Computed values

* amorphous phase of In-Ga-Zn-O with 4:2:3 cation stoichiometry, O atom (neighbours Zn at 1.87 Å (which has 4 O), In at 2.04 Å (5 O), In at 2.12 Å (5 O)), defect-free, quenched sample 6: HSE06 ΔSCF on r2SCAN geometries (remark: not checked against measurements; a learned potential made the glass) core-electron binding energy shift ΔCEBE of O 1s from the O mean in the defect-free film -0.38 eV
* Rh(111) substrate with a pseudomorphic Au coating: PBEsol (remark: the same calculation in r2SCAN+rVV10 missed its lab check on wetting) energy per atom to add ML 1, referenced to strain-free bulk metal (negative if wetting) -0.31 eV, energy per atom to add ML 2, referenced to strain-free bulk metal 0.09 eV, energy per atom to add ML 3, referenced to strain-free bulk metal 0.16 eV, areal energy cost of depositing the first monolayer from the bulk metal (negative if favorable) -0.80 J/m^2, adsorption energy per atom of the first monolayer, free-atom reference (positive = exothermic) 4.04 eV, energy cost per atom of placing the first monolayer in the second layer, with the substrate's top layer above it 0.90 eV
* amorphous phase of In-Ga-Zn-O with 3:2:1 cation stoichiometry, In atom (bonded to 5 O at 2.07 to 2.22 Å), defect-free, quenched sample 2: LAK on r2SCAN geometries (remark: such values missed their lab check, which had only other elements; a learned potential made the glass) ¹¹⁵In nuclear quadrupole coupling constant (C_Q) 244 MHz
* AlMe3 on Cl-terminated Si(100)-(2×1) with one Cl per dimer atom, coverage 0.85 per nm², intact: r2SCAN+rVV10 (remark: at best metastable, as a reacted form is lower in r2SCAN+rVV10) shortest non-bonded adsorbate Al to surface Cl distance 2.96 Å
* ligand substitution [Sn(H₂O)₅]²⁺ + C₂H₃N₃ ⇄ [Sn(C₂H₃N₃)(H₂O)₃]²⁺ + 2 H₂O in aqueous medium, ligand, in any protonation state: 1,2,4-triazole: PBE0-D3(BJ)/SMD//B3LYP-D4 with 12 explicit outer waters (remark: the same calculation in ωB97M-V/SMD missed its lab check; the method's mean absolute error on like measurements is 2.2 log units) base-10 logarithm of the binding constant K at 25 °C -0.1
* the gas-phase reaction MnEt(CO)5 → MnEt(CO)4 + CO: CCSD(T)//PBE0-D3(BJ) DH_298 (bond dissociation enthalpy) 87.1 kJ mol⁻¹
* dissociative ionization of gas-phase WOBr₃ by electron impact to give WBr₃⁺ + O + 2e⁻: ωB97M-V//ωB97X-D3(BJ) (remark: not checked against measurements; a ground state's spin is unsure) Eth (thermochemical, 0 K) 14.99 eV
* gas-phase dissociation Mo(iPrCp)H⁺ → Mo(iPrCp)⁺ (rearranged) + H: ωB97M-V//ωB97X-D3(BJ) (remark: not checked against measurements; a ground state's spin is unsure) dissociation energy at 0 K 2.57 eV
* amorphous InGaZnO4 with 6.9 OH per nm², C atom (in C10H31N5Ta; bonded to 3 H and N; one of 10 alike) of reacted Ta(NMe2)5 (turned into C10H31N5Ta (with H from the slab, on Ga and O)), coverage 0.86 per nm²: HSE06 ΔSCF on r2SCAN+rVV10 geometries (remark: not checked against measurements; one small patch, and a learned potential made the glass; the surface is metastable, as it has a lower form; other products may be lower) core-level C 1s binding-energy shift (relative to C bonded to 3 H and N in gaseous Ta(NMe2)5) 0.08 eV
* conversion of adsorbed AlH(CH₃)₂ and adsorbed TaF₅ into adsorbed AlH(CH₃)₂F and adsorbed TaF₄ on Al-terminated Al₃Ta(110): harmonic transition-state theory on optB88-vdW//rev-vdW-DF2 (remark: the same calculation in rev-vdW-DF2 missed its lab check on barriers) log10 k_fwd (s⁻¹ per site, unit coverages) at 200 °C 7.8, log10 k_fwd (s⁻¹ per site, unit coverages) at 300 °C 8.8, log10 k_fwd (s⁻¹ per site, unit coverages) at 400 °C 9.6, lg(k_rev/s⁻¹) at 300 °C, site-normalised, unit coverages 2.7
* amorphous In-Zn oxide (In:Zn = 1:5), O atom (bonded to 1 In and 3 Zn; 3.87 Å from the defect) at interstitial H (charge +1; as a hydroxyl; nearest metals Zn at 2.4 Å, Zn at 2.5 Å, Zn at 2.5 Å, Zn at 2.6 Å and Zn at 2.7 Å): r2SCAN (remark: not checked against measurements; a learned potential made the glass; includes a lasting rearrangement of the glass; without the cell's charged background, about 0.2 eV higher per unit of positive charge; with the core hole its sign may differ) O 1s BE shift (initial state only) vs. mean O BE of the defect-free film 0.24 eV, initial-state O 1s core-level binding energy shift relative to the same atom in the defect-free structure 0.07 eV
* surface dissociation step SiF₃N(CH₃)₂* + * → SiF₂N(CH₃)₂* + F* on Ni/Si-terminated NiSi(111): rev-vdW-DF2 (remark: the saddle is mainly another motion than the bond's breaking) silicon-fluorine distance in the activated complex (bond being broken) 1.68 Å, ν_imag of the transition state (magnitude, slab frozen) 68 1/cm, net Bader charge on the adsorbate in the activated complex -0.53 e, ZPVE correction to the forward barrier height -0.02 eV
* clean Cu(111), reaction Hf(MeCp)2Me(OMe) → Hf(MeCp)2(OMe)* + Me* (Hf(MeCp)2Me(OMe) = methoxo(methyl)bis(methylcyclopentadienyl)hafnium) at a full inhibitor layer of butanethiol (bound by BuSH → C4H9S* + ½ H2; 6.1 per nm²), 1.48 nm² cell, gas at 10 Pa: transition-state theory on rev-vdW-DF2//r2SCAN+rVV10 (remark: not checked against measurements; a surface atom is drawn up, over an unknown barrier; from a constrained structure, not a true saddle; with estimated vibrations) log k (base 10, k in s⁻¹) for the surface reaction from the adsorbed state at 250 °C -16.1
* aqueous reaction Si(CH₃)(OH)₂-OSi(OH)₃ + H2O (Si–O cleavage, low-k organosilicate cluster model), 3 further explicit waters, in pure water, associative path: PBE0-D3(BJ)/SMD//B3LYP-D4 (remark: this method missed its lab check; the change with temperature is unreliable) common logarithm of the transition-state theory (TST) rate per bond per second in pure water at 80 °C -3.2, common logarithm of the transition-state theory (TST) rate per bond per second in pure water at 160 °C -2.2
* hydrogen-covered (100) face of Si₀.₅Ge₀.₅ (2×1 phase, one H bound to each dimer atom), band of the symmetric Mo-O stretch of O bonded to Mo (one mode per cell) at the reacting site after the step Si-H* + MoO2Cl2 → Si-MoO2Cl* + HCl, 1.2 nm² cell: PBEsol (remark: not checked against measurements; one random arrangement of the alloy; the product may have lower forms) infrared intensity per cell for polarization perpendicular to the surface 45 km/mol
* bare amorphous Al₂O₃ surface, reaction [C4H12NSi]* + MoCl5 → Cl* + [C4H12NSi]MoCl4* at a full inhibitor layer of (dimethylamino)trimethylsilane (bound by SiMe3(NMe2) → SiC4H12N* + CH3*; 0.9 per nm²), 1.11 nm² cell: r2SCAN+rVV10 (remark: not checked against measurements; in the adsorbed product the ligand only bridges to the surface; one patch of a glass that a learned potential made) final-state energy with products adsorbed, relative to reactants at infinite separation -0.32 eV
* RuAl(110) (clean surface), surface Ru atom (bonded to 6 Al and 4 Ru, and to C of the adsorbate; 0.1 Å above the adsorbate-free surface's top heavy atom; one of 2 alike) beside intact adsorbed CH3, coverage 1.00 per nm²: r2SCAN on r2SCAN+rVV10 geometries Bader charge on Ru in the ground state -1.52 e, q_Bader(Ru) with the core hole (hole charge included) -1.39 e
* the gas-phase dissociative electron attachment e⁻ + RhCl4 → RhCl3⁻ + Cl: B2GP-PLYP-D3(BJ)//ωB97X-D3(BJ) (remark: not checked against measurements; a ground state's spin is unsure) Eth (thermochemical, 0 K) -1.91 eV
* alpha-quartz SiO₂, V_Si–F_O center, charge -2, C1 symmetry, atom: the defect's F, with 1 Si as neighbours: r2SCAN maximum eigenvalue of the atom's 3×3 on-site Hessian block (all other atoms frozen) 39.3 eV/Å², middle eigenvalue of the on-site force-constant matrix with all other atoms held fixed 3.58 eV/Å², minimum principal value of the onsite force-constant tensor Φii (all other atoms clamped) 3.41 eV/Å²
* amorphous indium-gallium oxide (1:2 In:Ga), Ga atom (bonded to 5 O; 3.41 Å from the defect) at an O vacancy holding two H (charge 0; as two H on metals; the missing O was bonded to 1 In and 2 Ga; nearest metals Ga at 1.9 Å, In at 2.4 Å, In at 3.1 Å, Ga at 3.3 Å and Ga at 3.4 Å): r2SCAN (remark: such values missed their lab check; a learned potential made the glass; includes a lasting rearrangement of the glass) ⁷¹Ga NMR quadrupolar coupling parameter C_Q -14.6 MHz, ηQ 0.62
* amorphous gallium-zinc oxide (1:2 Ga:Zn), O atom (bonded to 4 Zn; 3.96 Å from the defect) at interstitial H (charge -1; as a hydroxyl; nearest metals Zn at 2.5 Å, Zn at 2.7 Å, Zn at 2.8 Å, Ga at 2.9 Å and Ga at 3.0 Å): r2SCAN (remark: not checked against measurements; a learned potential made the glass; it may ionize in a larger cell; metals trap two of the electrons, and in HSE06 such forms are almost never as stable as charge +1; without the cell's charged background, about 0.2 eV higher per unit of positive charge; with the core hole its sign may differ) O 1s BE shift (initial state only) vs. mean O BE of the defect-free film -0.06 eV, initial-state O 1s core-level binding energy shift relative to the same atom in the defect-free structure 0.00 eV
* clean Ir(111), ordered monolayer of the thiol C12H26S (R-SH → RS* + ½ H2, R = dodecyl), 3.93 molecules per nm², 1 per cell: BEEF-vdW on rev-vdW-DF2 geometries (remark: not checked against measurements; a thicker slab probably binds a little more strongly) monolayer formation energy per molecule from the uncoated substrate and the vapor (negative values favorable) -2.11 eV
* bare TiN(100), reaction aniline → C6H6N* + H* (by C-H scission, on the surface's metal atoms), 1.16 nm² cell: RPBE//r2SCAN+rVV10 (remark: not checked against measurements) reaction energy to the adsorbed products relative to the separated reactants (annealed surface) 0.92 eV
* As-doped Ge (Fd-3m, 6.8×10²⁰ cm⁻³, 1.56 at.% substitutional As), periodic array of neutral dopants, at the undoped r2SCAN lattice, no spin-orbit coupling, conduction band edge taken at L: TASK on r2SCAN geometries (remark: not checked against measurements) dopant-induced shift of the lowest CBM sublevel -0.380 eV, spectral weight (split conduction band edge, lowest level) 13 %, ΔEC on doping, 2nd-lowest sublevel of the split edge -0.048 eV, spectral weight carried by the second-lowest level arising from the conduction-band-edge splitting 84 %